Relaxed structures from a DFT study of interstitial O near the interface of orthorhombic Hf0.5Zr0.5O2(100) on amorphous SiO2

They can include metastable forms and reference structures, such as a clean host or a free molecule. Learned potentials proposed many of the starting structures, and made any amorphous part.

A periodic cell (Hf25O175Si37Zr25, charge -2), relaxed in HSE06:
262
Lattice="11.3069 0 0 0.0483 11.343 0 0 0 25.8547" pbc="T T T"
O 9.707 7.972 0.033
O 2.904 5.996 0.128
O 11.217 10.23 0.059
O 6.754 1.061 0.167
O 4.972 7.64 0.228
O 9.328 1.884 0.28
O 0.383 6.791 0.308
O 7.286 8.848 0.251
O 4.923 4.147 0.383
O 2.463 10.921 0.38
Zr 2.401 1.827 0.984
Zr 9.129 4.128 0.975
Hf 1.131 4.998 1.02
Hf 3.575 9.304 1.089
Zr 11.3 8.58 1.236
Zr 4.65 5.839 1.309
Zr 6.842 10.692 1.299
Hf 5.91 2.79 1.36
Hf 8.227 7.394 1.415
Hf 10.461 0.595 1.456
O 8.795 10.753 1.74
O 4.241 1.626 1.774
O 10.918 3.718 1.858
O 6.596 6.206 1.866
O 1.876 8.453 1.871
O 7.68 3.324 2.426
O 2.001 3.39 2.45
O 5.308 10.08 2.395
O 0.929 1.084 2.467
O 3.133 5.568 2.591
O 8.882 5.61 2.594
O 4.162 7.887 2.65
O 9.897 7.926 2.577
O 6.469 1.019 2.728
O 11.023 10.228 2.695
O 0.677 6.163 2.922
O 7.482 8.708 2.941
O 5.274 4.082 2.97
O 3.014 10.736 3.018
O 9.79 1.633 3.098
Zr 4.593 0.514 3.63
Zr 2.423 7.329 3.633
Zr 0.238 2.854 3.65
Zr 7.059 5.119 3.668
Zr 9.275 9.682 3.753
Hf 7.945 1.815 4.029
Hf 3.413 4.082 4.01
Hf 5.657 8.589 3.97
Hf 1.257 10.883 4.001
Hf 10.294 6.296 4.055
O 3.493 2 4.423
O 10.335 4.246 4.529
O 5.85 6.54 4.461
O 1.247 8.796 4.48
O 8.101 11.098 4.508
O 0.502 1.291 5.041
O 7.289 3.56 5.045
O 5.068 10.342 5.011
O 2.752 5.809 5.064
O 9.554 8.09 5.066
O 1.677 3.558 5.23
O 8.467 5.817 5.238
O 3.937 8.072 5.223
O 6.199 1.288 5.288
O 10.725 10.377 5.271
O 9.163 2.026 5.744
O 4.673 4.263 5.689
O 0.192 6.542 5.706
O 6.952 8.804 5.661
O 2.464 11.1 5.698
Zr 2.307 1.828 6.307
Zr 4.559 6.355 6.288
Zr 0.063 8.628 6.293
Zr 6.868 10.898 6.287
Zr 9.078 4.088 6.362
Hf 10.372 0.648 6.632
Hf 5.841 2.868 6.642
Hf 8.081 7.396 6.648
Hf 3.629 9.667 6.592
Hf 1.374 5.148 6.689
O 4.153 1.66 7.055
O 1.912 8.52 7.086
O 8.7 10.845 7.143
O 10.933 4.006 7.178
O 6.376 6.191 7.154
O 0.847 1.162 7.619
O 3.11 5.791 7.608
O 9.877 7.961 7.634
O 5.397 10.265 7.621
O 7.572 3.452 7.708
O 4.283 8.017 7.836
O 11.051 10.243 7.834
O 6.532 1.153 7.906
O 8.735 5.695 7.868
O 2.015 3.474 7.95
O 0.734 6.287 8.349
O 7.514 8.642 8.283
O 3.058 10.668 8.328
O 9.768 1.795 8.373
O 5.141 3.819 8.409
Zr 4.708 0.609 8.889
Zr 2.506 7.438 8.864
Zr 9.228 9.746 8.884
Zr 0.203 2.908 8.97
Zr 6.726 5.175 9.07
Hf 10.174 6.397 9.187
Hf 1.249 10.879 9.18
Hf 7.932 1.924 9.312
Hf 5.699 8.801 9.266
O 3.117 1.649 9.549
Hf 3.457 3.839 9.62
O 1.207 8.784 9.626
O 5.769 6.817 9.664
O 10.306 4.375 9.835
O 8.262 11.285 9.894
O 0.508 1.227 10.166
O 9.598 8.149 10.215
O 2.773 5.79 10.277
O 5.134 10.519 10.259
O 7.376 3.651 10.375
O 8.38 5.968 10.442
O 10.703 10.368 10.367
O 6.145 1.48 10.536
O 3.866 8.274 10.508
O 1.503 3.552 10.61
O 5.136 4.708 10.753
O 7.051 9.037 10.921
O 0.046 6.586 11.011
O 9.2 2.215 11.124
O 2.219 10.838 11.108
O 3.835 2.85 11.405
Zr 4.47 6.56 11.419
Zr 0.169 8.681 11.424
Zr 2.246 1.567 11.505
Zr 9.021 4.275 11.513
Zr 6.774 11.027 11.642
Hf 10.097 0.472 11.655
Hf 1.25 5.29 11.845
Hf 8.235 7.607 11.823
Hf 5.745 3.085 12.029
O 6.397 6.542 12.155
O 1.849 8.325 12.319
Hf 3.343 9.652 12.402
O 10.876 4.018 12.535
O 8.495 11.201 12.526
O 0.348 1.511 12.647
O 3.047 5.853 12.832
O 9.913 8.232 12.865
O 3.397 0.729 13.03
O 8.785 5.861 13.004
O 11.001 10.377 12.967
O 6.031 1.314 13.071
O 5.266 10.384 13.126
O 7.397 3.895 13.184
O 4.614 7.844 13.203
O 1.922 3.331 13.316
Si 0.322 2.91 13.419
O 7.328 8.383 13.545
Si 6.118 7.367 13.572
O 4.614 3.506 13.724
Si 4.82 0.493 13.781
O 0.825 5.906 13.756
Si 10.346 9.317 14.005
Si 7.765 5.214 14.107
Si 2.298 6.162 14.312
O 2.711 9.873 14.286
Si 3.194 3.568 14.417
O 6.476 6.127 14.602
O 11.05 2.704 14.87
O 0.285 8.751 14.858
O 9.21 9.636 15.124
O 2.874 4.936 15.206
O 2.513 7.452 15.244
Si 1.851 8.931 15.236
O 4.81 0.703 15.414
O 2.886 2.387 15.5
O 8.624 5.019 15.482
O 0.354 0.308 16.002
Si 11.075 1.792 16.19
Si 4.13 1.846 16.363
O 9.489 7.375 16.459
O 9.522 1.613 16.605
O 5.077 3.161 16.578
Si 9.195 8.966 16.606
Si 9.366 5.783 16.701
O 1.737 9.542 16.764
O 10.765 5.024 17.029
Si 0.508 10.51 17.169
O 0.55 2.664 17.309
O 7.508 3.072 17.383
O 7.765 9.166 17.412
O 10.406 9.71 17.41
Si 6.045 3.581 17.786
O 3.7 1.402 17.879
Si 8.728 2.177 17.881
Si 11.082 3.842 18.1
O 8.62 5.583 18.112
O 6.085 5.158 18.177
O 0.734 0.031 18.521
O 8.156 0.926 18.709
O 9.758 3.111 18.722
Si 7.073 8.925 18.881
Si 7.331 5.82 19.011
O 5.568 2.749 19.087
O 5.463 9.073 19.191
Si 4.255 1.851 19.35
O 0.663 4.374 19.313
O 7.304 7.392 19.288
O 1.317 6.911 19.697
O 7.791 9.952 19.901
Si 8.459 0.044 20.017
O 0.611 9.385 20.038
Si 0.315 10.952 20.005
O 4.695 0.535 20.152
O 10.066 11.186 20.222
O 3.301 2.662 20.398
O 7.461 5.08 20.434
Si 1.171 5.447 20.371
O 3.111 8.719 20.458
Si 1.57 8.242 20.582
Si 4.716 8.804 20.628
O 2.629 5.082 20.923
O 1.005 0.433 21.16
O 5.074 4.365 21.25
O 7.949 0.869 21.28
O 5.244 7.462 21.361
Si 3.562 3.898 21.451
Si 4.685 0.174 21.734
Si 6.585 4.623 21.709
O 0.19 5.545 21.659
O 5.087 9.954 21.71
O 1.032 7.97 22.087
O 7.231 3.258 22.255
O 3.26 0.413 22.39
Si 7.232 1.666 22.45
Si 1.69 0.647 22.595
O 5.734 1.08 22.561
O 6.526 5.776 22.843
Si 0.458 6.639 22.837
Si 5.497 7.031 22.907
O 3.342 3.657 23.039
O 1.381 2.124 23.175
O 4.115 6.684 23.639
O 10.416 6.76 23.702
O 1.23 10.91 23.694
O 8.09 1.408 23.795
O 1.651 6.246 23.825
O 6.197 8.227 23.76
Si 2.488 2.845 24.168
Si 2.857 6.956 24.664
O 3.292 1.726 24.98
O 2.711 8.482 25.152
Si 7.944 1.906 25.305
Si 10.22 6.437 25.302
Si 5.9 8.678 25.27
Si 1.149 11.079 25.288
O 1.867 3.576 25.523
O 10.708 4.807 25.566
O 5.229 10.101 25.643
O 7.461 3.406 25.65
O 0.59 1.2 25.796
O 8.662 5.893 25.834

A periodic cell (Hf25O175Si37Zr25, charge -2), relaxed in HSE06:
262
Lattice="11.3069 0 0 0.0483 11.343 0 0 0 25.8547" pbc="T T T"
O 9.715 7.939 0.028
O 11.245 10.192 0.045
O 2.898 5.97 0.134
O 6.786 1.014 0.152
O 4.966 7.615 0.229
O 7.29 8.805 0.243
O 9.356 1.849 0.272
O 0.386 6.753 0.302
O 4.926 4.109 0.378
O 2.488 10.902 0.383
Zr 2.426 1.791 0.979
Zr 9.155 4.083 0.963
Hf 1.131 4.966 1.022
Hf 3.586 9.288 1.126
Zr 11.328 8.544 1.219
Hf 5.928 2.752 1.345
Zr 4.665 5.806 1.298
Zr 6.872 10.65 1.296
Hf 10.493 0.55 1.437
Hf 8.247 7.351 1.405
O 8.827 10.703 1.726
O 4.263 1.581 1.775
O 10.951 3.671 1.845
O 6.614 6.155 1.845
O 1.891 8.419 1.899
O 0.97 1.027 2.445
O 7.708 3.279 2.396
O 5.354 10.037 2.421
O 2.036 3.34 2.471
O 3.186 5.523 2.616
O 8.915 5.564 2.574
O 9.933 7.878 2.561
O 6.494 0.976 2.705
O 4.184 7.853 2.656
O 11.055 10.183 2.686
O 0.725 6.112 2.906
O 7.515 8.654 2.929
O 5.307 4.016 2.966
O 3.059 10.68 3.003
O 9.826 1.593 3.06
Zr 4.642 0.472 3.633
Zr 0.285 2.785 3.636
Zr 7.093 5.066 3.648
Zr 2.462 7.284 3.645
Zr 9.303 9.632 3.736
Hf 7.978 1.769 3.99
Hf 3.454 4.027 4.019
Hf 10.342 6.244 4.033
Hf 5.687 8.547 3.976
Hf 1.301 10.82 3.989
O 5.876 6.493 4.438
O 3.557 1.944 4.459
O 10.406 4.194 4.499
O 1.302 8.75 4.495
O 8.13 11.057 4.488
O 0.551 1.217 5.007
O 7.328 3.499 4.993
O 9.613 8.029 5.037
O 5.104 10.304 5.045
O 2.802 5.763 5.093
O 8.529 5.738 5.197
O 3.979 8.041 5.238
O 10.763 10.303 5.246
O 6.204 1.25 5.268
O 1.739 3.487 5.258
O 9.228 1.959 5.649
O 7.018 8.776 5.613
O 4.72 4.217 5.683
O 0.267 6.491 5.679
O 2.541 11.05 5.688
Zr 2.356 1.742 6.327
Zr 9.158 3.987 6.297
Zr 4.617 6.306 6.276
Zr 0.116 8.58 6.298
Zr 6.902 10.861 6.27
Hf 10.405 0.562 6.597
Hf 5.864 2.822 6.64
Hf 8.162 7.357 6.565
Hf 3.707 9.657 6.643
Hf 1.424 5.087 6.684
O 6.463 6.158 7.047
O 11.005 3.994 7.137
O 1.98 8.57 7.13
O 8.711 10.756 7.132
O 4.167 1.694 7.226
O 0.879 1.056 7.557
O 7.617 3.408 7.589
O 9.933 7.894 7.596
O 3.207 5.639 7.674
O 5.494 10.198 7.71
O 6.588 1.11 7.846
O 8.829 5.633 7.828
O 4.358 7.938 7.797
O 11.054 10.165 7.818
O 2.013 3.383 8.032
O 9.801 1.86 8.155
O 7.535 8.45 8.202
O 0.83 6.298 8.289
O 5.261 3.916 8.43
O 3.141 10.758 8.378
Zr 6.995 5.184 8.887
Zr 2.59 7.393 8.866
Zr 9.152 9.652 8.923
Zr 4.899 0.571 9.041
Zr 0.091 2.856 8.969
Hf 1.27 10.744 9.122
Hf 10.299 6.381 9.152
Hf 7.984 1.909 9.267
Hf 5.742 8.669 9.281
Hf 3.5 3.955 9.434
O 5.806 6.601 9.699
O 1.296 8.71 9.665
O 8.652 0.036 9.82
O 10.521 4.457 9.788
O 0.701 1.185 10.04
O 3.65 1.93 10.054
O 7.465 3.675 10.163
O 9.728 8.093 10.195
O 2.795 5.767 10.278
O 6.371 1.182 10.4
O 8.455 5.981 10.401
O 3.922 8.109 10.389
O 5.145 10.347 10.398
O 10.835 10.295 10.377
O 7.409 9.164 10.55
O 9.574 2.293 10.708
O 1.722 3.496 10.752
O 0.144 6.583 11.015
O 2.251 10.853 11.088
O 4.827 4.402 11.214
Hf 10.03 0.46 11.495
Zr 2.171 1.538 11.472
Zr 9.025 4.22 11.5
Zr 4.462 6.491 11.471
Zr 0.213 8.658 11.456
Hf 8.294 7.616 11.682
Zr 6.711 10.919 11.847
Hf 1.277 5.25 11.867
O 6.358 6.882 12.163
O 1.877 8.401 12.392
O 8.398 0.129 12.475
O 10.872 4.059 12.506
O 0.262 1.515 12.551
Hf 5.964 3.41 12.648
Hf 3.279 9.798 12.577
O 7.921 3.234 12.696
O 3.058 5.897 12.9
O 9.855 8.175 12.872
O 3.261 0.771 13.038
O 5.943 1.405 13.033
O 8.502 5.888 13.029
O 7.173 9.053 12.998
O 10.866 10.363 12.952
O 4.524 8.107 13.126
O 5.153 10.566 13.332
Si 0.191 2.877 13.384
O 1.784 3.302 13.419
Si 6.099 7.948 13.43
Si 4.694 0.748 13.835
O 4.28 3.06 13.821
O 0.808 5.925 13.757
Si 10.257 9.299 13.999
O 6.299 4.727 14.079
Si 7.515 5.737 14.328
Si 2.261 6.185 14.349
O 2.576 9.974 14.419
Si 2.957 3.485 14.581
O 6.725 7.162 14.703
O 10.876 2.659 14.813
O 0.192 8.745 14.864
O 9.088 9.565 15.111
O 2.821 4.941 15.242
O 2.454 7.486 15.274
Si 1.739 8.945 15.299
O 4.697 0.852 15.475
O 8.417 5.378 15.631
O 2.655 2.402 15.75
O 0.294 0.342 16.003
Si 10.946 1.801 16.163
Si 4.002 1.913 16.494
O 9.404 1.593 16.593
O 4.901 3.268 16.683
O 9.546 7.501 16.698
Si 9.105 9.052 16.66
Si 9.314 5.92 16.843
O 1.582 9.524 16.832
O 10.672 5.051 17.021
Si 0.418 10.579 17.199
O 0.408 2.692 17.27
O 7.402 3.093 17.331
O 7.658 9.224 17.437
O 10.26 9.9 17.427
Si 5.977 3.649 17.814
Si 8.612 2.19 17.855
O 3.688 1.387 18
Si 10.965 3.86 18.09
O 6.081 5.219 18.215
O 8.64 5.637 18.276
O 0.687 0.086 18.547
O 8.047 0.948 18.699
O 9.639 3.124 18.699
Si 6.99 8.966 18.914
O 5.553 2.818 19.137
Si 7.299 5.866 19.099
O 5.379 9.096 19.216
O 0.562 4.372 19.303
O 7.246 7.443 19.342
Si 4.282 1.873 19.436
O 1.23 6.911 19.688
O 7.711 9.995 19.93
Si 8.387 0.086 20.012
O 0.536 9.402 20.026
Si 0.247 10.975 20.017
O 4.799 0.583 20.23
O 9.997 11.226 20.211
Si 1.1 5.44 20.355
O 3.289 2.652 20.464
O 7.409 5.107 20.511
O 3.033 8.707 20.46
Si 1.485 8.246 20.569
Si 4.635 8.797 20.647
O 2.566 5.071 20.884
O 0.946 0.427 21.185
O 7.893 0.937 21.262
O 5.011 4.42 21.285
O 5.182 7.455 21.369
Si 3.508 3.924 21.475
O 0.151 5.527 21.664
O 4.998 9.931 21.745
Si 4.685 0.167 21.792
Si 6.52 4.635 21.769
O 0.955 7.97 22.075
O 7.126 3.257 22.321
O 3.237 0.455 22.367
Si 7.203 1.663 22.488
Si 1.668 0.646 22.599
O 5.742 1.002 22.679
Si 0.423 6.629 22.833
O 6.477 5.791 22.897
Si 5.45 7.047 22.919
O 3.282 3.695 23.061
O 1.351 2.115 23.192
O 4.073 6.703 23.651
O 10.383 6.731 23.7
O 1.256 10.88 23.689
O 8.133 1.403 23.782
O 1.622 6.26 23.822
O 6.161 8.248 23.753
Si 2.468 2.831 24.176
Si 2.823 6.952 24.685
O 3.297 1.709 24.96
O 2.675 8.472 25.192
Si 7.973 1.87 25.301
Si 10.219 6.401 25.298
Si 5.893 8.658 25.279
Si 1.179 11.043 25.282
O 1.869 3.542 25.545
O 7.477 3.366 25.642
O 10.722 4.773 25.554
O 5.232 10.08 25.676
O 0.612 1.164 25.784
O 8.672 5.85 25.825

A periodic cell (Hf25O175Si37Zr25, charge +2, net moment 2 μB), relaxed in HSE06:
262
Lattice="11.3069 0 0 0.0483 11.343 0 0 0 25.8547" pbc="T T T"
O 2.831 5.975 0.041
O 9.692 7.98 0.008
O 11.208 10.237 0.054
O 6.762 1.075 0.178
O 4.71 7.785 0.238
O 9.321 1.897 0.291
O 0.348 6.761 0.277
O 7.166 8.805 0.28
O 2.467 10.851 0.33
O 4.89 4.181 0.436
Hf 1.067 4.948 0.943
Zr 2.437 1.838 0.952
Zr 9.11 4.124 0.957
Zr 4.612 5.928 1.236
Zr 11.325 8.565 1.19
Zr 6.874 10.717 1.276
Hf 10.487 0.597 1.427
Hf 5.916 2.812 1.365
Hf 8.225 7.403 1.395
Hf 3.663 9.528 1.364
O 8.815 10.732 1.73
O 4.264 1.602 1.803
O 1.959 8.446 1.756
O 10.911 3.719 1.86
O 6.541 6.248 1.859
O 7.701 3.34 2.437
O 0.965 1.085 2.462
O 2.026 3.415 2.451
O 5.391 10.13 2.483
O 3.22 5.605 2.603
O 8.864 5.634 2.594
O 9.925 7.934 2.551
O 6.514 1.048 2.747
O 11.062 10.226 2.681
O 4.188 7.96 2.758
O 0.716 6.194 2.908
O 5.317 4.014 3.042
O 7.522 8.682 2.99
O 3.068 10.742 3.019
O 9.819 1.622 3.102
Zr 0.276 2.855 3.621
Zr 2.426 7.321 3.615
Zr 4.69 0.571 3.679
Zr 7.057 5.121 3.652
Zr 9.293 9.697 3.718
Hf 7.989 1.832 4.021
Hf 3.452 4.093 3.998
Hf 10.309 6.315 4.011
Hf 5.711 8.588 4.029
Hf 1.268 10.902 3.989
O 3.539 2.008 4.473
O 10.373 4.263 4.518
O 5.885 6.544 4.527
O 1.296 8.809 4.466
O 8.13 11.115 4.534
O 0.542 1.291 5.023
O 7.329 3.577 5.063
O 2.793 5.829 5.087
O 9.606 8.107 5.057
O 5.103 10.362 5.061
O 1.714 3.557 5.233
O 8.5 5.838 5.241
O 6.198 1.313 5.327
O 4.001 8.086 5.316
O 10.765 10.386 5.252
O 9.204 2.043 5.748
O 4.707 4.275 5.72
O 0.236 6.553 5.689
O 7.011 8.844 5.71
O 2.527 11.1 5.699
Zr 2.343 1.807 6.285
Zr 9.134 4.095 6.297
Zr 4.601 6.35 6.303
Zr 0.109 8.636 6.255
Zr 6.886 10.91 6.304
Hf 10.393 0.641 6.596
Hf 1.383 5.143 6.643
Hf 8.154 7.434 6.618
Hf 3.699 9.69 6.629
Hf 5.874 2.906 6.671
O 1.964 8.588 7.12
O 4.159 1.775 7.225
O 10.976 3.997 7.163
O 6.437 6.282 7.202
O 8.705 10.864 7.182
O 0.851 1.144 7.568
O 9.931 7.965 7.635
O 7.645 3.456 7.716
O 3.154 5.677 7.682
O 5.45 10.247 7.695
O 11.058 10.226 7.793
O 2.02 3.403 7.946
O 8.81 5.697 7.856
O 4.337 7.962 7.89
O 6.544 1.172 7.968
O 0.78 6.273 8.327
O 9.808 1.773 8.406
O 5.265 4.021 8.43
O 7.561 8.575 8.358
O 3.108 10.85 8.367
Zr 0.208 2.896 8.935
Zr 6.993 5.235 8.928
Zr 2.522 7.455 8.854
Zr 9.264 9.749 8.872
Zr 4.779 0.633 8.97
Hf 1.244 10.834 9.113
Hf 10.257 6.44 9.185
Hf 7.97 1.919 9.325
Hf 5.733 8.704 9.346
Hf 3.442 4.028 9.354
O 1.21 8.772 9.611
O 10.358 4.37 9.835
O 5.897 6.646 10.002
O 8.334 11.275 9.979
O 0.721 1.247 10.053
O 3.615 1.997 10.052
O 9.671 8.19 10.231
O 2.744 5.833 10.26
O 10.756 10.411 10.336
O 5.152 10.454 10.309
O 7.335 3.699 10.37
O 8.457 6.001 10.402
O 3.876 8.19 10.438
O 6.23 1.437 10.602
O 1.645 3.548 10.646
O 0.049 6.573 11.026
O 7.075 8.969 10.982
O 9.183 2.199 11.113
O 4.733 4.387 11.058
O 2.225 10.839 11.064
Zr 4.36 6.414 11.425
Zr 0.225 8.706 11.439
Zr 2.183 1.535 11.51
Zr 9.059 4.25 11.454
Hf 9.976 0.389 11.655
Zr 6.773 10.964 11.698
Hf 8.364 7.619 11.822
Hf 1.21 5.243 11.876
Hf 5.865 2.98 12.054
O 1.921 8.282 12.237
Hf 3.41 9.617 12.283
O 0.262 1.466 12.534
O 10.835 3.977 12.543
O 8.48 11.085 12.615
O 3.483 0.724 12.901
O 2.999 5.796 12.853
O 8.611 5.812 12.867
O 4.738 7.813 12.887
O 9.968 8.173 12.889
O 11.004 10.325 12.924
O 6.071 1.23 13.108
O 7.409 3.755 13.134
O 5.296 10.312 13.158
O 1.848 3.198 13.29
Si 0.232 2.811 13.409
O 4.43 3.258 13.477
O 7.321 8.139 13.477
Si 4.825 0.428 13.801
O 0.795 5.809 13.793
O 6.153 5.915 13.943
Si 7.611 5.162 13.978
Si 5.936 7.56 13.952
Si 10.408 9.282 14.032
O 2.811 9.795 14.174
Si 2.271 6.056 14.35
Si 3.128 3.416 14.385
O 10.93 2.519 14.819
O 0.391 8.708 14.784
O 9.272 9.6 15.132
O 2.893 4.803 15.165
O 2.577 7.38 15.18
Si 1.956 8.884 15.179
O 4.778 0.63 15.409
O 8.315 5.161 15.41
O 2.842 2.251 15.465
O 5.395 8.092 15.455
O 0.365 0.218 16.029
Si 10.999 1.665 16.197
Si 4.094 1.772 16.372
O 9.478 7.34 16.393
O 6.136 7.474 16.359
O 5.019 3.113 16.502
O 9.458 1.458 16.627
Si 9.236 5.768 16.63
Si 9.255 8.932 16.636
O 1.866 9.501 16.684
O 10.581 4.879 16.802
O 0.473 2.607 17.247
Si 0.619 10.408 17.176
O 7.457 3.029 17.266
O 10.542 9.571 17.398
O 7.868 9.208 17.459
Si 6.006 3.556 17.712
O 3.678 1.343 17.876
Si 8.637 2.119 17.852
Si 10.97 3.808 17.977
O 6.048 5.133 18.089
O 8.568 5.571 18.066
O 0.955 11.176 18.558
O 7.993 0.943 18.731
O 9.677 3.079 18.652
Si 7.078 8.928 18.885
O 5.53 2.749 19.024
Si 7.266 5.81 18.959
O 0.579 4.459 19.103
O 7.26 7.379 19.25
O 5.467 9.11 19.185
Si 4.247 1.826 19.336
O 1.296 6.937 19.662
O 7.795 9.933 19.936
Si 8.435 0.044 19.994
Si 0.306 10.906 20.015
O 10.066 11.254 19.991
O 4.726 0.538 20.155
Si 1.071 5.444 20.248
O 0.504 9.348 20.306
O 3.275 2.633 20.364
O 7.39 5.055 20.372
O 3.079 8.746 20.425
Si 1.569 8.206 20.629
Si 4.689 8.825 20.595
O 2.47 5 20.896
O 0.937 0.461 21.158
O 4.989 4.418 21.203
O 8.021 0.842 21.315
O 5.197 7.47 21.331
Si 3.496 3.884 21.399
O 11.312 5.525 21.481
Si 4.679 0.167 21.73
Si 6.519 4.612 21.65
O 5.038 9.94 21.721
O 7.147 3.241 22.201
O 1.195 7.756 22.157
O 3.244 0.439 22.367
Si 7.23 1.655 22.423
Si 1.669 0.639 22.564
O 5.752 1.026 22.575
Si 0.389 6.457 22.745
O 6.501 5.772 22.797
Si 5.449 7 22.851
O 3.338 3.618 23.003
O 1.354 2.094 23.202
O 4.05 6.538 23.529
O 1.529 5.788 23.695
O 10.402 6.711 23.669
O 1.239 10.883 23.676
O 8.089 1.457 23.788
O 6.027 8.195 23.804
Si 2.489 2.82 24.131
Si 2.717 6.609 24.415
O 2.295 8.196 24.75
O 3.313 1.732 24.985
Si 7.942 1.924 25.291
Si 10.185 6.432 25.264
Si 5.764 8.714 25.292
Si 1.145 11.069 25.258
O 1.868 3.546 25.516
O 10.667 4.781 25.543
O 7.439 3.417 25.674
O 5.187 10.172 25.73
O 0.617 1.19 25.803
O 8.642 5.897 25.836
